Simulation summary

Compound	Case	Theory	Remark	Result
F/SiO<sub>2</sub>(0001) (α-quartz, F coverage 9.7 nm⁻²)	etch step (*O)2SiF2 + CH3F(g) → (*O)SiF3 + *OCH3 (CH3F breaking the Si-O back bond), 1.44 nm² cell	transition-state theory on HSE06-D3(BJ)//r2SCAN+rVV10 with a CCSD(T) cluster correction	r2SCAN+rVV10 missed its lab check on barriers	log10 of the rate of crossing the barrier in s⁻¹ (from the gas at 1 Torr, per free site, 25 °C) -47.3; log10 of the rate of crossing the barrier in s⁻¹ (from the gas at 1 Torr, per free site, 250 °C) -26.4; log10 of the rate of crossing the barrier in s⁻¹ (from the gas at 1 Torr, per free site, 600 °C) -15.1; log10 of the rate constant of crossing the barrier in s⁻¹ (from the adsorbed state, 25 °C) -39.7; log10 of the rate constant of crossing the barrier in s⁻¹ (from the adsorbed state, 250 °C) -18.0
Si(100)-(2×1):F with one F on each dimer atom	etch step (*Si)2(*SiF)Si• + COF2(g) → (*Si)2(*SiF)SiF + COF(g) (the dangling bond taking F from COF2), 1.18 nm² cell	transition-state theory on HSE06-D3(BJ)//r2SCAN+rVV10	this method missed its lab check on barriers; semilocal DFT tends to lower or remove radicals' barriers	log10 of the rate of crossing the barrier in s⁻¹ (from the gas at 1 Torr, per free site, 25 °C) -17.7; log10 of the rate of crossing the barrier in s⁻¹ (from the gas at 1 Torr, per free site, 250 °C) -9.0; log10 of the rate of crossing the barrier in s⁻¹ (from the gas at 1 Torr, per free site, 600 °C) -4.2; log10 of the rate constant of crossing the barrier in s⁻¹ (from the adsorbed state, 25 °C) -12.3; log10 of the rate constant of crossing the barrier in s⁻¹ (from the adsorbed state, 250 °C) -1.5; log10 of the rate constant of crossing the barrier in s⁻¹ (from the adsorbed state, 600 °C) 4.3